DFT results

| Formula | Space group | Theory | Remark | Net moment [μB/atom] |
|---|---|---|---|---|
| manganese gallate | Fd-3m, No. 227 | r²SCAN | not the ground state | 0.7 |
| RbCdVF₆ | Imma, No. 74 | PBE+U | - | 0.0 |
| CrFe₃Si₄ | R3, No. 146 | GGA-PBEsol | - | 0.2 |
| ScNi₅ | P6/mmm, No. 191 | GGA-PBEsol | - | 0.2 |